calcium nickel nitride Ca2NiN2 (space group I4/mmm), shear strain of +3.6% between the [001] and [110] directions; mBJ; magnetization M: 0.00 μ_B/atom